1. Al(CH$_3$)$_2$F on the Al-terminated (100) surface of NiAl: rev-vdW-DF2 (remark: some starts fell apart, so it may be short-lived) shortest bond between an Al atom of the adsorbate and an Al atom of the surface 2.68 Å, smallest bond length between F of the adsorbate and Al of the surface 1.80 Å, r(Al–C) within the adsorbate 1.97 Å, r(Al–F) within the adsorbate 1.92 Å